Calculated properties

compound; space group; functional; theoretical bandgap [eV]
F7 K3 Mg2; I4/mmm; HSE06; 9.12
Cd12 Cu1 Gd1 Hg2 S16; I-42m; r2SCANh; 1.21